orthorhombic WAlO₄ (Cmmm, #65) by r2SCAN → density 7.653 g/cm^3, average distance from each atom to its closest neighbor 1.896 Å, lattice parameter a 6.340 Å, cell parameter along the b axis 6.641 Å, unit cell dimension c 2.833 Å, minimum nearest-neighbour distance for W 1.911 Å [experiment: WAlO4 (C2/m): density = 7.69 g/cm³ (single crystal)]
monoclinic Fe₃Pt₆Mn₂Ni (C2/m, #12) by PBEsol (remark: not the ground state) → density 15.37 g/cm^3, average distance from each atom to its closest neighbor 2.633 Å, lattice parameter a 7.674 Å, cell parameter along the b axis 7.355 Å, unit cell dimension c 6.089 Å, β (conventional cell) 108.7 degrees
Si3As4 (P63/m) by r2SCAN → density 3.677 g/cm^3, average distance from each atom to its closest neighbor 2.367 Å, lattice parameter a 10.18 Å, unit cell dimension c 3.865 Å, average distance from the As site to its 3 nearest neighbors 2.378 Å
α-MgCl₂ (R3̄m, #166) by HSE06+D3 → density 2.305 g/cm^3, average distance from each atom to its closest neighbor 2.498 Å, lattice parameter a 3.630 Å, unit cell dimension c 18.03 Å, average distance from the Cl site to its 3 nearest neighbors 2.498 Å [experiment: density = 2.33 g/cm³ (298 K), a = 3.632, c = 17.795 Å]